Simulation summary

V_O in a-In-Ga-Zn-O (In:Ga:Zn = 2:1:1), E_F = E_CBM, μ = ½E(O2); HSE06 (relaxed in HSE06) (remark: a learned potential made the glass; not checked against measurements); standard deviation of the site-dependent formation energy for the charge state q = +2: 0.71 eV
a-InGaZnO (In:Ga:Zn = 10:1:1) with one O atom replaced by F, Fermi level at the conduction-band minimum, relative to ½F2 and ½O2; HSE06 (relaxed in HSE06) (remark: a learned potential made the glass; not checked against measurements; the sites that gave a value needn't be typical; some sites trap no further electrons; some of its traps are shallow in r2SCAN, and may ionise in a larger cell); standard deviation of the site-dependent formation energy for the charge state q = -1: 0.95 eV
V_O in a-In-Ga-Zn-O (In:Ga:Zn = 5:1:3), E_F = E_CBM, μ = ½E(O2); HSE06 (relaxed in HSE06) (remark: a learned potential made the glass; not checked against measurements; some of its traps are shallow in r2SCAN, and may ionise in a larger cell); standard deviation of the site-dependent formation energy for the charge state q = 0: 0.38 eV
V_O in a-In-Ga-Zn-O (In:Ga:Zn = 1:3:2), E_F = E_CBM, μ = ½E(O2); DD-PBE0 (remark: a learned potential made the glass; not checked against measurements); standard deviation of the site-dependent formation energy for the charge state q = +2: 0.66 eV; standard deviation of the site-dependent formation energy for the charge state q = 0: 0.38 eV
N_O in low-density a-InGaZnO4 (5.24 g/cm³), Fermi level at the conduction-band minimum, relative to ½N2 and ½O2; HSE06 (relaxed in HSE06) (remark: a learned potential made the glass; not checked against measurements, and a related check on crystals missed); standard deviation of the site-dependent formation energy for the charge state q = +1: 0.38 eV; standard deviation of the site-dependent formation energy for the charge state q = 0: 0.16 eV; standard deviation of the site-dependent formation energy for the charge state q = -1: 0.33 eV
V_O defect in amorphous In-Ga oxide, In/Ga = 1/5, E_F = E_CBM, μ = ½E(O2); DD-PBE0 (remark: a learned potential made the glass; not checked against measurements); standard deviation of the site-dependent formation energy for the charge state q = +2: 0.81 eV; standard deviation of the site-dependent formation energy for the charge state q = 0: 0.35 eV
interstitial F in amorphous In-Ga-Zn oxide (In:Ga:Zn = 3:1:1), Fermi level at the conduction band minimum, against ½F2; DFT (r2SCAN) (remark: a learned potential made the glass; not checked against measurements); standard deviation of the site-dependent formation energy for the charge state q = -1: 0.26 eV
interstitial F in amorphous In-Ga-Zn oxide (In:Ga:Zn = 4:2:3), Fermi level at the conduction band minimum, against ½F2; HSE06 (relaxed in HSE06) (remark: a learned potential made the glass; not checked against measurements); standard deviation of the site-dependent formation energy for the charge state q = -1: 0.49 eV
V_O filled by one H in amorphous In-Zn-O, In:Zn = 1:1, Fermi level at the conduction-band minimum, relative to ½O2 and ½H2; HSE06 (relaxed in HSE06) (remark: a learned potential made the glass; not checked against measurements; some of its traps are shallow in r2SCAN, and may ionise in a larger cell); standard deviation of the site-dependent formation energy for the charge state q = -1: 0.75 eV
O vacancy holding two H in amorphous In-Ga-Zn oxide (In:Ga:Zn = 1:3:6), Fermi level at the conduction-band minimum, relative to ½O2 and ½H2; HSE06 (relaxed in HSE06) (remark: a learned potential made the glass; not checked against measurements); standard deviation of the site-dependent formation energy for the charge state q = +2: 0.18 eV; standard deviation of the site-dependent formation energy for the charge state q = 0: 0.38 eV
a-In-Ga-Zn-O (In:Ga:Zn = 1:2:1) containing an O_i defect, E_F = E_CBM, μ = ½E(O2); DD-PBE0 (remark: a learned potential made the glass; not checked against measurements, and a related check on crystals missed); standard deviation of the site-dependent formation energy for the charge state q = 0: 0.21 eV; standard deviation of the site-dependent formation energy for the charge state q = -2: 0.37 eV
an O vacancy in amorphous In-Ga-Zn oxide (In:Ga:Zn = 1:1:4), Fermi level at the conduction band minimum, against ½O2; HISS (remark: a learned potential made the glass; not checked against measurements; some of its traps are shallow in r2SCAN, and may ionise in a larger cell); standard deviation of the site-dependent formation energy for the charge state q = 0: 0.40 eV
a-In-Ga-Zn-O (In:Ga:Zn = 2:1:2) containing an H_i defect, E_F = E_CBM, μ = ½E(H2); hybrid DFT (HSE06) (remark: a learned potential made the glass; not checked against measurements); standard deviation of the site-dependent formation energy for the charge state q = +1: 0.23 eV; standard deviation of the formation energy over sites in charge state -1 (only hydride configurations counted for charge -1): 0.30 eV
substitutional hydrogen on an oxygen site, H_O, in amorphous indium gallium zinc oxide (In:Ga:Zn = 2:1:3), Fermi level at the conduction-band minimum, relative to ½O2 and ½H2; DFT (r2SCAN) (remark: a learned potential made the glass; not checked against measurements); standard deviation of the site-dependent formation energy for the charge state q = +1: 0.37 eV
a-InGaZnO (In:Ga:Zn = 3:2:1) with one O atom replaced by Cl, Fermi level at the conduction-band minimum, relative to ½Cl2 and ½O2; hybrid DFT (HSE06) (remark: a learned potential made the glass; not checked against measurements; some of its traps are shallow in r2SCAN, and may ionise in a larger cell); standard deviation of the site-dependent formation energy for the charge state q = -1: 0.78 eV
interstitial H in amorphous In-Ga oxide (In:Ga = 1:1), Fermi level at the conduction band minimum, against ½H2; DD-PBE0 (remark: a learned potential made the glass; not checked against measurements; some of its traps are shallow in r2SCAN, and may ionise in a larger cell); standard deviation of the site-dependent formation energy for the charge state q = -1: 0.40 eV